(101) surface of α-cristobalite SiO2 with 4.9 Q³ silanols/nm², band of the symmetric N-C stretch of CH3 bonded to N (3 modes per cell) at the reacting site after the step O-H* + HfCp(NMe2)3 → O-Hf(NMe2)3* + CpH, cell covering 1.6 square nanometres by DFT (PBEsol) (remark: not checked against measurements; the product may have lower forms) => surface-normal component of the infrared intensity per cell 100 km/mol